crystal & symmetry & method & density of states N(E) averaged over approximately E$_{F}$ ± 0.2 eV [states/eV per atom] \\
\hline
PtCuS$_{2}$ & No. 53 & DFT-HSE06 & 0.245 \\
dizirconium carbide & No. 162 & DFT-HSE06 & 0.756 \\